Computed values

compound, case, theory, remark, "log10 of the rate constant of crossing the barrier in s⁻¹ (from the adsorbed state, 800 °C)", "log10 of the rate constant of crossing the barrier in s⁻¹ (from the adsorbed state, 1000 °C)"
H-terminated Si(001)-(2×1) except at the reaction site, "reaction GeCl4(g) → GeCl3* + Cl* (dissociative adsorption) at the two atoms of one dimer (bare Ge and bare Ge), slab model with a 2.36 nm² lateral cell", transition-state theory on rev-vdW-DF2//r²SCAN+rVV10, r2SCAN+rVV10 missed its lab check on barriers, 11.5, 11.6